At the r2SCAN+rVV10 level, monoclinic AsTeSe3(013) in #11 (remark: perhaps lowered by a distortion) shows a surface energy of 0.16 J/m2.

At the r2SCAN+rVV10 level, orthorhombic Y4AsTe3(201) in #65 shows a surface energy of 0.64 J/m2.

According to r²SCAN, tetragonal technetium cobalt germanide TcCoGe4(211) in #140 (treated as non-magnetic) has a surface energy of 0.92 J/m2.

At the r²SCAN level, rhombohedral Sc2GeSe(10-17) in #166 shows a surface energy of 0.92 J/m2.

At the r2SCAN+U+rVV10 level, monoclinic Ba2TiOF6(111) in #9 shows a surface energy of 0.69 J/m2.

According to r²SCAN, rhombohedral Zn2ScSbO6(10-14) in #146 (remark: may be polar) has a surface energy of 1.73 J/m2.

According to r²SCAN, tetragonal Na8BeAl4Si7O24Cl2(101) in #81 has a surface energy of 1.06 J/m2.

According to r²SCAN, orthorhombic Hf3SiC(001) in #63 has a surface energy of 2.38 J/m2.

At the r²SCAN level, a (01-11) slab of trigonal V2Mn3Al intermetallic in #164 shows a surface energy of 2.03 J/m2.

At the r²SCAN level, a (11-20) slab of hexagonal TmScIn intermetallic in #194 shows a surface energy of 1.11 J/m2.

At the r²SCAN level, a (013) slab of orthorhombic BaPdGa intermetallic in #62 shows a surface energy of 0.61 J/m2.

According to r2SCAN+rVV10, the (01-18) surface of InSbTe2 in R3m has a surface energy of 0.32 J/m2.

At the r²SCAN level, orthorhombic Ni3O(OH)4(001) in #62 shows a surface energy of 0.37 J/m2.

At the r²SCAN level, orthorhombic hafnium nickel phosphide Hf2Ni3P3(100) in #62 (treated as non-magnetic) shows a surface energy of 1.93 J/m2.

At the r2SCAN+rVV10 level, a (131) slab of orthorhombic RbHg2In4 intermetallic in #65 shows a surface energy of 0.46 J/m2.

At the r2SCAN+rVV10 level, the (71-2) surface of Cu2MgIn2S5 in Cm shows a surface energy of 0.70 J/m2.

According to r²SCAN, trigonal manganese copper antimonide MnCuSb2(02-21) in #164 has a surface energy of 0.72 J/m2.

At the r²SCAN level, zinc(II) selenide(110) shows a surface energy of 0.43 J/m2. Experimentally, it has a surface energy of 0.6 J/m² ((110) face, fracture energy, fracture experiments).

At the r²SCAN level, cubic hafnium rhodium boride HfRh3B(310) in #221 shows a surface energy of 2.33 J/m2.

According to r²SCAN, rhombohedral lutetium zinc gallium oxide LuZn3GaO6(11-23) in #160 has a surface energy of 1.37 J/m2.

At the r²SCAN level, tetragonal silver zinc tin telluride Ag2ZnSnTe4(110) in #82 shows a surface energy of 0.39 J/m2.

At the r²SCAN level, monoclinic cadmium gallium oxide CdGa4O7(100) in #15 shows a surface energy of 1.15 J/m2.

At the r2SCAN+rVV10 level, a (332) slab of tetragonal Hg8In intermetallic in #139 shows a surface energy of 0.50 J/m2.

At the r2SCAN+rVV10 level, the (100) surface of CuIn5Te8 in C2 (remark: may be polar) shows a surface energy of 0.52 J/m2.

At the r²SCAN level, orthorhombic ordered Zr0.75Ti0.25N(201) in #65 shows a surface energy of 1.51 J/m2.

At the r²SCAN level, trirutile zinc antimonate(110) shows a surface energy of 1.25 J/m2.

According to r²SCAN, gadolinium titanate pyrochlore(110) has a surface energy of 1.05 J/m2.

According to r²SCAN, a (10-10) slab of hexagonal CaLaZn10 intermetallic in #191 has a surface energy of 1.07 J/m2.

At the r²SCAN level, a (100) slab of tetragonal Ti7W8 intermetallic in #136 shows a surface energy of 2.54 J/m2.

According to r²SCAN, hexagonal Sn6SiO8(11-20) in #186 has a surface energy of 0.31 J/m2.

At the r²SCAN level, the (101) surface of Y5HfN5 in C2/m shows a surface energy of 1.11 J/m2.

According to r²SCAN, tetragonal Y2SbTe(110) in #123 has a surface energy of 0.52 J/m2.